DFT results

Task: estimate the transition-state theory on rev-vdW-DF2//r2SCAN+rVV10 result for the etch step (*O)SiCl3 + HCl(g) → *OH + SiCl4(g) (HCl breaking the last Si-O back bond; once the site has reacted with 2 HCl) on (101)-oriented SiO2 in the alpha-cristobalite phase with 4.9 surface Cl atoms per nm² (periodic slab with a lateral area of 1.63 nm²) (remark: r2SCAN+rVV10 missed its lab check on barriers).
Answer: base-10 logarithm of the reaction rate in s⁻¹ per unoccupied site, starting from the gaseous reactant at 1 Torr and 25 °C -18.5, base-10 logarithm of the reaction rate in s⁻¹ per unoccupied site, starting from the gaseous reactant at 1 Torr and 250 °C -9.7, base-10 logarithm of the reaction rate in s⁻¹ per unoccupied site, starting from the gaseous reactant at 1 Torr and 600 °C -5.0, base-10 logarithm of the first-order rate constant in s⁻¹ for reaction of the adsorbed reactant at 25 °C -12.9 and base-10 logarithm of the first-order rate constant in s⁻¹ for reaction of the adsorbed reactant at 250 °C -2.9

Q: What does transition-state theory on RPBE//r2SCAN+rVV10 give for the reaction GeH3CH3(g) → GeH2CH3* + H* (dissociative adsorption) at neighbouring atoms of two dimers in one row (bare Si and bare Si) on otherwise H-passivated Si(001)-2×1 surface (2.36 nm² slab cell) (remark: r2SCAN+rVV10 missed its lab check on barriers)?
A: The log₁₀ of the rate of crossing the barrier from the gas, per free site, in s⁻¹, at p = 1 Torr and T = 400 °C is 1.3, the log₁₀ of the rate of crossing the barrier from the gas, per free site, in s⁻¹, at p = 1 Torr and T = 600 °C is 1.4, the log₁₀ of the rate of crossing the barrier from the gas, per free site, in s⁻¹, at p = 1 Torr and T = 800 °C is 1.6 and the log₁₀ of the rate of crossing the barrier from the gas, per free site, in s⁻¹, at p = 1 Torr and T = 1000 °C is 1.7.

Q: What does transition-state theory on HSE06-D3(BJ)//r2SCAN+rVV10 give for the etch step NF3(g) → F (on 1 Mg) + NF2 (on 3 Mg and 1 O), with the surface's O-Mg and Mg-O parted (NF3 breaking its N-F bond) on bare (100)-oriented MgO substrate (periodic slab with a lateral area of 1.41 nm²) (remark: not checked against measurements)?
A: The base-10 logarithm of the reaction rate in s⁻¹ per unoccupied site, starting from the gaseous reactant at 1 Torr and 25 °C is -19.3, the base-10 logarithm of the reaction rate in s⁻¹ per unoccupied site, starting from the gaseous reactant at 1 Torr and 250 °C is -10.0, the base-10 logarithm of the reaction rate in s⁻¹ per unoccupied site, starting from the gaseous reactant at 1 Torr and 600 °C is -4.9, the base-10 logarithm of the first-order rate constant in s⁻¹ for reaction of the adsorbed reactant at 25 °C is -12.4, the base-10 logarithm of the first-order rate constant in s⁻¹ for reaction of the adsorbed reactant at 250 °C is -1.5 and the base-10 logarithm of the first-order rate constant in s⁻¹ for reaction of the adsorbed reactant at 600 °C is 4.3.

Q: What does transition-state theory on RPBE//r2SCAN+rVV10 give for the ligand transfer F* + AlH(CH3)2 → H* + AlF(CH3)2, which hands H to a top Al atom (originally bonded to 3 O and 3 F) on fluorinated α-Al2O3 (0001) surface with an F coverage of 15.3 nm⁻² (lateral cell area of 1.37 nm²) (remark: r2SCAN+rVV10 missed its lab check on barriers; a lower path may exist)?
A: The log10 of the rate per vacant site in s⁻¹ for barrier crossing from the gas phase, 1 Torr and 150 °C is -25.4, the log10 of the rate per vacant site in s⁻¹ for barrier crossing from the gas phase, 1 Torr and 250 °C is -20.4 and the log10 of the rate per vacant site in s⁻¹ for barrier crossing from the gas phase, 1 Torr and 350 °C is -16.9.

Q: What does transition-state theory on r2SCAN+rVV10 give for the reaction AlMe3 → AlMe2* + Me* (dissociative adsorption) on bare InAs(110) facet (1.57 nm² slab cell) (remark: this method missed its lab check on barriers)?
A: The log₁₀ of the rate of crossing the barrier from the gas, per free site, in s⁻¹, at p = 1 Torr and T = 400 °C is 4.5, the log₁₀ of the first-order rate constant for reaction from the adsorbed state, in s⁻¹, at 100 °C is 5.5, the log₁₀ of the first-order rate constant for reaction from the adsorbed state, in s⁻¹, at 200 °C is 7.1, the log₁₀ of the first-order rate constant for reaction from the adsorbed state, in s⁻¹, at 300 °C is 8.2 and the log₁₀ of the first-order rate constant for reaction from the adsorbed state, in s⁻¹, at 400 °C is 8.9.

Q: What does transition-state theory on ωB97M-V//r2SCAN+rVV10 give for the reaction AsH3(g) → AsH2* + H* (dissociative adsorption; AsH2 goes to the Ga atom and H to the N atom) at two top atoms that face each other across a trough (bare Ga and bare N) on clean GaN(10-10) (1.32 nm² cell) (remark: r2SCAN+rVV10 missed its lab check on barriers)?
A: The log₁₀ of the rate of crossing the barrier from the gas, per free site, in s⁻¹, at p = 1 Torr and T = 1100 °C is 4.5, the log₁₀ of the first-order rate constant for reaction from the adsorbed state, in s⁻¹, at 700 °C is 11.4, the log₁₀ of the first-order rate constant for reaction from the adsorbed state, in s⁻¹, at 900 °C is 11.6 and the log₁₀ of the first-order rate constant for reaction from the adsorbed state, in s⁻¹, at 1100 °C is 11.8.

Task: estimate the transition-state theory on HSE06-D3(BJ)//r2SCAN+rVV10 with a ωB97M-V cluster correction result for the etch step (*Ge)GeH2F + HCl(g) → *GeH + GeH2ClF(g) (HCl breaking the last Ge-Ge back bond) on Ge(111), with one H on each top Ge atom (1.25 nm² cell) (remark: r2SCAN+rVV10 missed its lab check on barriers).
Answer: base-10 logarithm of the reaction rate in s⁻¹ per unoccupied site, starting from the gaseous reactant at 1 Torr and 25 °C -20.1, base-10 logarithm of the reaction rate in s⁻¹ per unoccupied site, starting from the gaseous reactant at 1 Torr and 250 °C -10.3, base-10 logarithm of the reaction rate in s⁻¹ per unoccupied site, starting from the gaseous reactant at 1 Torr and 600 °C -5.0, base-10 logarithm of the first-order rate constant in s⁻¹ for reaction of the adsorbed reactant at 25 °C -15.5, base-10 logarithm of the first-order rate constant in s⁻¹ for reaction of the adsorbed reactant at 250 °C -3.7 and base-10 logarithm of the first-order rate constant in s⁻¹ for reaction of the adsorbed reactant at 600 °C 2.5

Task: estimate the transition-state theory on RPBE//r2SCAN+rVV10 result for the reaction N-Ti(NMe2)3* + N2H4 → N-Ti(NMe2)2(NHNH2)* + HNMe2 (co-reactant's ligand exchange; following N-H* + Ti(NMe2)4 → N-Ti(NMe2)3* + HNMe2; the grafted Ti is bonded to one NH of the surface) on β-Si3N4(0001) with respective NH2 and NH surface densities of 6.0 and 6.0 nm⁻² (periodic cell with a 1.50 nm² cross section) (remark: r2SCAN+rVV10 missed its lab check on barriers).
Answer: base-10 logarithm of the forward reaction rate (s⁻¹ per vacant site) for the gaseous reactant at 1 Torr and 100 °C -11.5, base-10 logarithm of the forward reaction rate (s⁻¹ per vacant site) for the gaseous reactant at 1 Torr and 200 °C -8.7, base-10 logarithm of the forward reaction rate (s⁻¹ per vacant site) for the gaseous reactant at 1 Torr and 300 °C -6.8 and base-10 logarithm of the forward reaction rate (s⁻¹ per vacant site) for the gaseous reactant at 1 Torr and 400 °C -5.4

Task: estimate the transition-state theory on ωB97M-V//r2SCAN+rVV10 result for the etch step CH3F(g) → CH3 (on 1 O) + F (on 1 Hf), with the surface's O-Hf formed, and Hf-O parted (CH3F breaking its C-F bond) on clean a-HfO2 (lateral cell area of 1.19 nm²) (remark: not checked against measurements; one patch of a glass that a learned potential made).
Answer: log10 of the rate per vacant site in s⁻¹ for barrier crossing from the gas phase, 1 Torr and 250 °C 0.8, log10 of the rate per vacant site in s⁻¹ for barrier crossing from the gas phase, 1 Torr and 600 °C 1.3, log10 of the first-order rate constant in s⁻¹ for reaction of the adsorbed reactant at 25 °C -6.1, log10 of the first-order rate constant in s⁻¹ for reaction of the adsorbed reactant at 250 °C 1.7 and log10 of the first-order rate constant in s⁻¹ for reaction of the adsorbed reactant at 600 °C 6.0

Q: What does transition-state theory on r2SCAN+rVV10 give for the reaction H2O(g) + CH3* → OH* + CH4(g) (exchange with a surface group; the molecule's H atom bonds to the surface group's C atom, and the rest of the molecule stays on the surface) at a surface In atom on InN(0001) surface with spectator H adatoms away from the reaction site (H adatoms at 0.75 per surface atom, one of them on an adjacent In, 1.30 nm² cell) (remark: not checked against measurements)?
A: The log₁₀ of the rate of crossing the barrier from the gas, per free site, in s⁻¹, at p = 1 Torr and T = 550 °C is 4.6, the log₁₀ of the rate of crossing the barrier from the gas, per free site, in s⁻¹, at p = 1 Torr and T = 700 °C is 4.3, the log₁₀ of the first-order rate constant for reaction from the adsorbed state, in s⁻¹, at 400 °C is 7.9, the log₁₀ of the first-order rate constant for reaction from the adsorbed state, in s⁻¹, at 550 °C is 8.7 and the log₁₀ of the first-order rate constant for reaction from the adsorbed state, in s⁻¹, at 700 °C is 9.3.

Q: What does transition-state theory on ωB97M-V//r2SCAN+rVV10 give for the ligand transfer Cl* + Hacac → acac* + HCl, which hands acac to a top La atom (originally bonded to 8 Cl) on LaCl3(10-10) (1.96 nm² cell) (remark: r2SCAN+rVV10 missed its lab check on barriers; a lower path may exist; the products lie above the transition state)?
A: The log10 of the rate per vacant site in s⁻¹ for barrier crossing from the gas phase, 1 Torr and 350 °C is 4.4, the log10 of the first-order rate constant in s⁻¹ for reaction of the adsorbed reactant at 150 °C is 2.9, the log10 of the first-order rate constant in s⁻¹ for reaction of the adsorbed reactant at 250 °C is 4.9 and the log10 of the first-order rate constant in s⁻¹ for reaction of the adsorbed reactant at 350 °C is 6.3.

Q: What does transition-state theory on r2SCAN+rVV10 give for the etch step PF3(g) → F (on 1 In) + PF2 (on 1 P) (PF3 breaking its P-F bond) on InP (110) surface, no adsorbates (lateral cell area of 1.47 nm²) (remark: not checked against measurements; the saddle may be that of another motion)?
A: The log10 of the rate per vacant site in s⁻¹ for barrier crossing from the gas phase, 1 Torr and 25 °C is 0.4, the log10 of the rate per vacant site in s⁻¹ for barrier crossing from the gas phase, 1 Torr and 250 °C is 0.9, the log10 of the rate per vacant site in s⁻¹ for barrier crossing from the gas phase, 1 Torr and 600 °C is 1.3, the log10 of the first-order rate constant in s⁻¹ for reaction of the adsorbed reactant at 25 °C is 4.0, the log10 of the first-order rate constant in s⁻¹ for reaction of the adsorbed reactant at 250 °C is 7.4 and the log10 of the first-order rate constant in s⁻¹ for reaction of the adsorbed reactant at 600 °C is 9.3.

Q: What does transition-state theory on r2SCAN+rVV10 give for the ligand transfer F* + SiHCl(CH3)2 → H* + SiFCl(CH3)2, which hands H to a top Zn atom (originally bonded to 5 F) on ZnF2(110) facet (lateral cell area of 1.65 nm²) (remark: this method missed its lab check on barriers; a lower path may exist; the barrier may be largely the molecule's release from another site)?
A: The log10 of the rate per vacant site in s⁻¹ for barrier crossing from the gas phase, 1 Torr and 250 °C is -1.9, the log10 of the rate per vacant site in s⁻¹ for barrier crossing from the gas phase, 1 Torr and 350 °C is -1.6, the log10 of the first-order rate constant in s⁻¹ for reaction of the adsorbed reactant at 150 °C is -3.3, the log10 of the first-order rate constant in s⁻¹ for reaction of the adsorbed reactant at 250 °C is -0.4 and the log10 of the first-order rate constant in s⁻¹ for reaction of the adsorbed reactant at 350 °C is 1.6.

Q: What does transition-state theory on rev-vdW-DF2//r2SCAN+rVV10 give for the ligand transfer F* + B(CH3)3 → CH3* + BF(CH3)2, which hands CH3 to a top Al atom (originally bonded to 5 F) on amorphous AlF3 (1.39 nm² cell) (remark: r2SCAN+rVV10 missed its lab check on barriers; a higher saddle may lie on the way; one site of one small amorphous model)?
A: The log10 of the rate per vacant site in s⁻¹ for barrier crossing from the gas phase, 1 Torr and 150 °C is -6.4, the log10 of the rate per vacant site in s⁻¹ for barrier crossing from the gas phase, 1 Torr and 250 °C is -5.2, the log10 of the rate per vacant site in s⁻¹ for barrier crossing from the gas phase, 1 Torr and 350 °C is -4.3, the log10 of the first-order rate constant in s⁻¹ for reaction of the adsorbed reactant at 150 °C is 0.8, the log10 of the first-order rate constant in s⁻¹ for reaction of the adsorbed reactant at 250 °C is 2.9 and the log10 of the first-order rate constant in s⁻¹ for reaction of the adsorbed reactant at 350 °C is 4.4.

Task: estimate the transition-state theory on RPBE//r2SCAN+rVV10 result for the reaction O-H* + ZnEt2 → O-ZnEt* + C2H6 (first ligand exchange) on GaAs(110) fully covered by OH on the top Ga sites and H on the top As sites, one per site (1.35 nm² slab cell) (remark: r2SCAN+rVV10 missed its lab check on barriers).
Answer: log₁₀ of the rate of crossing the barrier from the gas, per free site, in s⁻¹, at p = 1 Torr and T = 100 °C -17.3, log₁₀ of the rate of crossing the barrier from the gas, per free site, in s⁻¹, at p = 1 Torr and T = 200 °C -13.8, log₁₀ of the rate of crossing the barrier from the gas, per free site, in s⁻¹, at p = 1 Torr and T = 300 °C -11.5 and log₁₀ of the rate of crossing the barrier from the gas, per free site, in s⁻¹, at p = 1 Torr and T = 400 °C -9.9

Task: estimate the transition-state theory on rev-vdW-DF2//r2SCAN+rVV10 result for the reaction O-AlMe(OiPr)* + H2O → O-Al(OH)(OiPr)* + CH4 (co-reactant's ligand exchange; following O-H* + AlMe2(OiPr) → O-AlMe(OiPr)* + CH4; the grafted Al is bonded to one O and one OH of the surface) on non-crystalline Ta2O5 with 4.7 surface OH per nm² (1.27 nm² slab cell) (remark: r2SCAN+rVV10 missed its lab check on barriers; one patch of a glass that a learned potential made).
Answer: log₁₀ of the rate of crossing the barrier from the gas, per free site, in s⁻¹, at p = 1 Torr and T = 100 °C -1.2, log₁₀ of the rate of crossing the barrier from the gas, per free site, in s⁻¹, at p = 1 Torr and T = 200 °C -0.5, log₁₀ of the rate of crossing the barrier from the gas, per free site, in s⁻¹, at p = 1 Torr and T = 300 °C -0.1, log₁₀ of the rate of crossing the barrier from the gas, per free site, in s⁻¹, at p = 1 Torr and T = 400 °C 0.2, log₁₀ of the first-order rate constant for reaction from the adsorbed state, in s⁻¹, at 100 °C 1.1 and log₁₀ of the first-order rate constant for reaction from the adsorbed state, in s⁻¹, at 200 °C 3.5

Task: estimate the transition-state theory on RPBE//r2SCAN+rVV10 result for the ligand transfer F* + HBr → Br* + HF, which hands Br to a top In atom (originally bonded to 6 F) on InF3(01-12) facet (lateral cell area of 1.17 nm²) (remark: r2SCAN+rVV10 missed its lab check on barriers).
Answer: log10 of the rate per vacant site in s⁻¹ for barrier crossing from the gas phase, 1 Torr and 150 °C 0.0, log10 of the rate per vacant site in s⁻¹ for barrier crossing from the gas phase, 1 Torr and 250 °C 0.6 and log10 of the rate per vacant site in s⁻¹ for barrier crossing from the gas phase, 1 Torr and 350 °C 0.9

Q: What does transition-state theory on r2SCAN+rVV10 give for the reaction NH3 → NH2* + H* (dissociative adsorption) on bare Cu(100) surface (1.01 nm² slab cell) (remark: this method missed its lab check on barriers)?
A: The log₁₀ of the rate of crossing the barrier from the gas, per free site, in s⁻¹, at p = 1 Torr and T = 200 °C is -2.0, the log₁₀ of the rate of crossing the barrier from the gas, per free site, in s⁻¹, at p = 1 Torr and T = 300 °C is -1.2, the log₁₀ of the rate of crossing the barrier from the gas, per free site, in s⁻¹, at p = 1 Torr and T = 400 °C is -0.6, the log₁₀ of the first-order rate constant for reaction from the adsorbed state, in s⁻¹, at 100 °C is -4.2, the log₁₀ of the first-order rate constant for reaction from the adsorbed state, in s⁻¹, at 200 °C is -0.8 and the log₁₀ of the first-order rate constant for reaction from the adsorbed state, in s⁻¹, at 300 °C is 1.4.

Task: estimate the transition-state theory on RPBE//r2SCAN+rVV10 result for the etch step (*Ge)(*Si)(*SiH)GeH + H2O(g) → (*Ge)(*Si)GeH(OH) + *SiH2 (H2O breaking the Ge-Si dimer bond) on H/Si0.5Ge0.5(100)-(2×1) at a coverage of one H on each dimer atom (at the reacting Ge, whose initial neighbours H, Si, Si and Ge sit at 1.54, 2.40, 2.46 and 2.44 Å, with cleavage of the 2.46 Å bond, lateral cell area 1.22 nm²) (remark: r2SCAN+rVV10 missed its lab check on barriers; one random arrangement of the alloy).
Answer: base-10 logarithm of the reaction rate in s⁻¹ per unoccupied site, starting from the gaseous reactant at 1 Torr and 25 °C -23.1, base-10 logarithm of the reaction rate in s⁻¹ per unoccupied site, starting from the gaseous reactant at 1 Torr and 250 °C -11.9 and base-10 logarithm of the reaction rate in s⁻¹ per unoccupied site, starting from the gaseous reactant at 1 Torr and 600 °C -5.8

Q: What does transition-state theory on RPBE//r2SCAN+rVV10 give for the ligand transfer F* + SOCl2 → Cl* + SOFCl, which hands Cl to a top Al atom (originally bonded to 4 F and 2 O) on amorphous AlOF (a-AlOF) (lateral cell area of 1.39 nm²) (remark: r2SCAN+rVV10 missed its lab check on barriers; a higher saddle may lie on the way; a lower path may exist; one site of one small amorphous model; the barrier may be largely the molecule's release from another site; the starting site has a lower form)?
A: The log10 of the rate per vacant site in s⁻¹ for barrier crossing from the gas phase, 1 Torr and 150 °C is -18.7, the log10 of the rate per vacant site in s⁻¹ for barrier crossing from the gas phase, 1 Torr and 250 °C is -15.2 and the log10 of the rate per vacant site in s⁻¹ for barrier crossing from the gas phase, 1 Torr and 350 °C is -12.7.

Task: estimate the transition-state theory on RPBE//r2SCAN+rVV10 result for the reaction C2H4(g) → C2H4* (addition to dangling bonds; one C atom bonds to the bare site) at a bare C atom on otherwise H-passivated C(110) diamond surface (neighbouring C atom carrying H, lateral cell area 1.07 nm²) (remark: r2SCAN+rVV10 missed its lab check on barriers).
Answer: log₁₀ of the rate of crossing the barrier from the gas, per free site, in s⁻¹, at p = 1 Torr and T = 700 °C -3.9, log₁₀ of the rate of crossing the barrier from the gas, per free site, in s⁻¹, at p = 1 Torr and T = 900 °C -2.8 and log₁₀ of the rate of crossing the barrier from the gas, per free site, in s⁻¹, at p = 1 Torr and T = 1100 °C -2.1

Q: What does transition-state theory on HSE06-D3(BJ)//r2SCAN+rVV10 with a ωB97M-V cluster correction give for the reaction GeH4(g) → GeH3* + H* (dissociative adsorption; GeH3 goes to the C atom and H to the Si atom) at two bonded surface atoms (bare Si and bare C) on otherwise hydrogen-terminated 4H-SiC(11-20) surface (periodic cell with a 1.07 nm² cross section) (remark: r2SCAN+rVV10 missed its lab check on barriers)?
A: The base-10 logarithm of the forward reaction rate (s⁻¹ per vacant site) for the gaseous reactant at 1 Torr and 1100 °C is 3.0, the base-10 logarithm of the forward reaction rate (s⁻¹ per vacant site) for the gaseous reactant at 1 Torr and 1350 °C is 3.1, the base-10 logarithm of the forward reaction rate (s⁻¹ per vacant site) for the gaseous reactant at 1 Torr and 1600 °C is 3.1 and the log10 of the first-order rate constant in s⁻¹ for barrier crossing from the adsorbed state at 1100 °C is 10.4.

Q: What does transition-state theory on rev-vdW-DF2//r2SCAN+rVV10 give for the reaction NH3 → NH2* + H* (dissociative adsorption) on W(110), with half a layer of O in threefold hollows (2×1) (1.13 nm² cell) (remark: r2SCAN+rVV10 missed its lab check on barriers)?
A: The log₁₀ of the rate of crossing the barrier from the gas, per free site, in s⁻¹, at p = 1 Torr and T = 200 °C is 2.7, the log₁₀ of the rate of crossing the barrier from the gas, per free site, in s⁻¹, at p = 1 Torr and T = 300 °C is 2.6, the log₁₀ of the rate of crossing the barrier from the gas, per free site, in s⁻¹, at p = 1 Torr and T = 400 °C is 2.5, the log₁₀ of the first-order rate constant for reaction from the adsorbed state, in s⁻¹, at 100 °C is 0.2, the log₁₀ of the first-order rate constant for reaction from the adsorbed state, in s⁻¹, at 200 °C is 2.8 and the log₁₀ of the first-order rate constant for reaction from the adsorbed state, in s⁻¹, at 300 °C is 4.5.

Task: estimate the transition-state theory on r2SCAN+rVV10 result for the reaction Si2H6(g) → SiH3* + SiH3* (dissociative adsorption) at the two atoms of one dimer (bare Ge and bare Ge) on H-terminated Ge0.875Sn0.125(001)-(2×1) apart from the reaction site, pseudomorphically strained to Ge (−1.9%) (2.56 nm² slab cell) (remark: this method missed its lab check on barriers; one random arrangement of the alloy).
Answer: log₁₀ of the rate of crossing the barrier from the gas, per free site, in s⁻¹, at p = 1 Torr and T = 300 °C 1.1, log₁₀ of the rate of crossing the barrier from the gas, per free site, in s⁻¹, at p = 1 Torr and T = 400 °C 1.2, log₁₀ of the rate of crossing the barrier from the gas, per free site, in s⁻¹, at p = 1 Torr and T = 500 °C 1.2, log₁₀ of the first-order rate constant for reaction from the adsorbed state, in s⁻¹, at 300 °C 8.1, log₁₀ of the first-order rate constant for reaction from the adsorbed state, in s⁻¹, at 400 °C 8.6 and log₁₀ of the first-order rate constant for reaction from the adsorbed state, in s⁻¹, at 500 °C 9.0

Q: What does transition-state theory on r2SCAN+rVV10 give for the ligand transfer F* + TiCl4 → Cl* + TiFCl3, which hands Cl to a top Hf atom (originally bonded to 6 F; already with 1 Cl in place of as many F) on HfF4(100) facet (lateral cell area of 1.52 nm²) (remark: this method missed its lab check on barriers; a lower path may exist; the barrier may be largely the molecule's release from another site; the products lie above the transition state)?
A: The log10 of the rate per vacant site in s⁻¹ for barrier crossing from the gas phase, 1 Torr and 150 °C is -1.7, the log10 of the rate per vacant site in s⁻¹ for barrier crossing from the gas phase, 1 Torr and 250 °C is -1.3, the log10 of the rate per vacant site in s⁻¹ for barrier crossing from the gas phase, 1 Torr and 350 °C is -1.0, the log10 of the first-order rate constant in s⁻¹ for reaction of the adsorbed reactant at 150 °C is 0.9, the log10 of the first-order rate constant in s⁻¹ for reaction of the adsorbed reactant at 250 °C is 3.2 and the log10 of the first-order rate constant in s⁻¹ for reaction of the adsorbed reactant at 350 °C is 4.9.

Task: estimate the transition-state theory on rev-vdW-DF2//r2SCAN+rVV10 result for the reaction AsH3(g) → AsH2* + H* (dissociative adsorption; AsH2 goes to the B atom and H to the Ge atom) at the two atoms of one dimer (bare Ge and bare B) on clean Ge(001)-2×1 (2.56 nm² cell) (remark: r2SCAN+rVV10 missed its lab check on barriers).
Answer: log₁₀ of the rate of crossing the barrier from the gas, per free site, in s⁻¹, at p = 1 Torr and T = 300 °C 3.1, log₁₀ of the rate of crossing the barrier from the gas, per free site, in s⁻¹, at p = 1 Torr and T = 400 °C 3.0, log₁₀ of the rate of crossing the barrier from the gas, per free site, in s⁻¹, at p = 1 Torr and T = 500 °C 2.9, log₁₀ of the first-order rate constant for reaction from the adsorbed state, in s⁻¹, at 300 °C 8.8, log₁₀ of the first-order rate constant for reaction from the adsorbed state, in s⁻¹, at 400 °C 9.4 and log₁₀ of the first-order rate constant for reaction from the adsorbed state, in s⁻¹, at 500 °C 9.9

Q: What does transition-state theory on RPBE//r2SCAN+rVV10 give for the reaction N2H4 → NH2* + NH2* (dissociative adsorption) on bare Al(111) (1.10 nm² cell) (remark: r2SCAN+rVV10 missed its lab check on barriers; a structure isn't fully relaxed)?
A: The log₁₀ of the rate of crossing the barrier from the gas, per free site, in s⁻¹, at p = 1 Torr and T = 400 °C is 0.1, the log₁₀ of the first-order rate constant for reaction from the adsorbed state, in s⁻¹, at 100 °C is 5.6, the log₁₀ of the first-order rate constant for reaction from the adsorbed state, in s⁻¹, at 200 °C is 7.1, the log₁₀ of the first-order rate constant for reaction from the adsorbed state, in s⁻¹, at 300 °C is 8.0 and the log₁₀ of the first-order rate constant for reaction from the adsorbed state, in s⁻¹, at 400 °C is 8.7.

Task: estimate the transition-state theory on rev-vdW-DF2//r2SCAN+rVV10 result for the reaction NH3(g) + CH3* → NH2* + CH4(g) (exchange with a surface group; the molecule's H atom bonds to the surface group's C atom, and the rest of the molecule stays on the surface) at a surface Ga atom on otherwise clean GaN(10-10), one Si in the nearest like top site (not bonded to the site) (neighbouring N atom carrying H, lateral cell area 1.32 nm²) (remark: not checked against measurements; a barrierless path may exist; its electronic state is in doubt).
Answer: log₁₀ of the rate of crossing the barrier from the gas, per free site, in s⁻¹, at p = 1 Torr and T = 1100 °C 4.5, log₁₀ of the first-order rate constant for reaction from the adsorbed state, in s⁻¹, at 700 °C 8.3, log₁₀ of the first-order rate constant for reaction from the adsorbed state, in s⁻¹, at 900 °C 9.1 and log₁₀ of the first-order rate constant for reaction from the adsorbed state, in s⁻¹, at 1100 °C 9.8